Calculated properties

Compound & Symmetry & Method & Remark & ΔEf [eV/atom] \\
\hline
cubic TiNbF6 & Fm-3m & LDA & doubtful: it includes the strain energy of another functional's geometry & -3.17 \\
cubic BiAuF6 & Fm-3m & SevenNet-l3i5 (machine-learned potential) & - & -1.66 \\
tetragonal IrCuMgGa & I-4m2 & RPA@r²SCAN & - & -0.31 \\
rhombohedral CaSiBr6 & R-3 & HSE06 & - & -1.20 \\